First-principles data

Compound; Space group; Method; Remark; Mixing energy relative to Ti3ZnN and Ti3ZnC in the Pm-3m structure [meV atom⁻¹]
Ti9Zn3CN2; P-3m1; HISS; doubtful: it includes the strain energy of another functional's geometry; -1.085